Simulation summary

A neutral S-on-Ge antisite defect (S_Ge) in ordered Y3GeSe1.5S0.5 (P-1) (supercell of 36 atoms) was studied in HSE06 hybrid DFT, where its electronic density of states near the Fermi level (within about 0.4 eV) equals 0.271 states/eV per atom.
In4N2PAs (R3m) was studied in r2SCAN meta-GGA, where its electronic density of states near the Fermi level (within about 0.4 eV) equals 0.087 states/eV per atom.
Within HISS, N on the C site (N_C) (site 1 of 2) in Nb2TiC3 (C2/m) (site fraction 1/18) is found to have an electronic density of states near the Fermi level (within about 0.4 eV) of 0.231 states/eV per atom.
TaRh (Pmma) was studied in DFT (PBEsol), where its electronic density of states near the Fermi level (within about 0.4 eV) equals 0.827 states/eV per atom.
Vanadium on the Ti site (site 1 of 3) in ZrTi5C6 (P-3m1) (doped with 20% vanadium) was studied in MS-B86bl, where its electronic density of states near the Fermi level (within about 0.4 eV) equals 0.227 states/eV per atom.
Within AM05, Bi on the Si site (Bi_Si) (next to 6 Pt and 3 Zr) in Zr3Pt4Si4 (C2/m) (site fraction 1/12) is found to have an electronic density of states near the Fermi level (within about 0.4 eV) of 0.394 states/eV per atom.
A neutral Al vacancy (V_Al) in Hf3Au2CuAl3 (P31m) (supercell of 27 atoms) was studied in HSE06 hybrid DFT, where its electronic density of states near the Fermi level (within about 0.4 eV) equals 0.315 states/eV per atom.
Within rVV10, a neutral interstitial N atom (N_i) in Sb8Te3 (C2/m) (supercell of 33 atoms) is found to have an electronic density of states near the Fermi level (within about 0.4 eV) of 0.256 states/eV per atom.
Within r2SCAN meta-GGA, Ti on the Sc site (Ti_Sc) in ScNb2Al (P4/mmm) (site fraction 1/8) is found to have an electronic density of states near the Fermi level (within about 0.4 eV) of 0.817 states/eV per atom.
TiW4CN4 (Amm2) was studied in r2SCAN meta-GGA, where its electronic density of states near the Fermi level (within about 0.4 eV) equals 0.325 states/eV per atom.
Cu on the Pd site (Cu_Pd) in SrPd4In (F-43m) (site fraction 1/16) was studied in DFT-LDA, where its electronic density of states near the Fermi level (within about 0.4 eV) equals 0.424 states/eV per atom.
Within DFT (PBEsol), Li on the Pd site (Li_Pd) in MgPd2Ag (P4/mmm) (site fraction 1/16) (remark: doubtful: the average over energy may be far from the value at the Fermi level itself, and can even change the other way) is found to have an electronic density of states near the Fermi level (within about 0.4 eV) of 0.332 states/eV per atom.
Within HSE06 hybrid DFT, C on the N site (C_N) in Zr4BN2 (Cmcm) (site fraction 1/12) is found to have an electronic density of states near the Fermi level (within about 0.4 eV) of 0.319 states/eV per atom.
A neutral Ti-on-La antisite defect (Ti_La) in LaTiSb2 (P4/nmm) (supercell of 32 atoms) was studied in vdW-DF-cx, where its electronic density of states near the Fermi level (within about 0.4 eV) equals 0.807 states/eV per atom.
Within HSE06 hybrid DFT, Bi on the Mg site (Bi_Mg) (11-fold site) in beta′-Mg9Si5 (site fraction 1/18) is found to have an electronic density of states near the Fermi level (within about 0.4 eV) of 0.132 states/eV per atom.
Within HSE06 hybrid DFT, a sheet of Ta2Se is found to have an electronic density of states near the Fermi level (within about 0.4 eV) of 0.527 states/eV per atom.
Mg substituting for Sc (11-fold site) in Sc4Pt2Zn (R-3m) (1 in 16) was studied in r2SCAN+SOC, where its electronic density of states near the Fermi level (within about 0.4 eV) equals 0.605 states/eV per atom.
Hf4FePt (P4/mcc) was studied in vdW-DF3-opt2, where its electronic density of states near the Fermi level (within about 0.4 eV) equals 1.049 states/eV per atom.
Within HSE12s, a neutral B-on-Be antisite defect (B_Be) (11-fold site) in Be4B (P4/nmm) (supercell of 40 atoms) is found to have an electronic density of states near the Fermi level (within about 0.4 eV) of 0.084 states/eV per atom.
Within SOGGA, Lu6PS4 (Cmcm) is found to have an electronic density of states near the Fermi level (within about 0.4 eV) of 0.518 states/eV per atom.
Lu on the La site (Lu_La) in LiLaSn2 (Cmcm) (doped with 12.5% lutetium) was studied in r2SCAN+SOC, where its electronic density of states near the Fermi level (within about 0.4 eV) equals 0.282 states/eV per atom.
Within r2SCAN meta-GGA, PtNi5Se8 (I-4m2) is found to have an electronic density of states near the Fermi level (within about 0.4 eV) of 0.546 states/eV per atom.
W on the Nb site (W_Nb) in TiNbV4 (F-43m) (site fraction 1/4) was studied in DFT (PBEsol), where its electronic density of states near the Fermi level (within about 0.4 eV) equals 1.496 states/eV per atom.
P on the Se site (P_Se) (site 1 of 7) in TaMo3Se7Te (P1) (site fraction 1/14) was studied in rVV10, where its electronic density of states near the Fermi level (within about 0.4 eV) equals 0.450 states/eV per atom.